DFT results

## ordered In₃Se₁.₅S₂.₅ [R3m, no. 160], N dopant on a S site (site 1 of 3), 1 of 10 replaced
HISS results
density of states within about 0.4 eV of the Fermi level: 0.094 states/eV per atom

## Nb₄MnFe₅Al₂ [Amm2, no. 38]
MS1 results
density of states within about 0.4 eV of the Fermi level: 0.721 states/eV per atom
spin polarisation near the Fermi level: 20.86 %
largest spin moment on one atom: 2.251 μB

## Ba₃IrO₆ [C2/m, no. 12]
MACE-MPA-0 (machine-learned potential) results
formation energy: -2.11 eV/atom

## Sr₂PdCuAs₂ [P6̄m2, no. 187], (112̄0)-oriented surface, 4.2-Å-thick slab
LDA results
work function: 3.53 eV

## TaSn₃S₆Se₂ [Pm, no. 6]
HSE06+D3(BJ) results
density of states within about 0.4 eV of the Fermi level: 0.124 states/eV per atom

## trirutile MgBi₂O₆, (0 0 1)-oriented surface, 19.6-Å-thick slab
HSE06 results
surface energy: 1.54 J/m2

## KAgRuF₆ [P312, no. 149], neutral Ag self-interstitial, supercell of 27 atoms
LC-ωPBE results
remark: doubtful
calculated widest gap near the Fermi level: 3.543 eV

## Y₆Ge₂Se₃S [P1̄, no. 2], neutral missing Y atom (next to 1 Ge, 2 S and 3 Se), supercell of 36 atoms
vdW-DF-C09 results
density of states within about 0.4 eV of the Fermi level: 0.243 states/eV per atom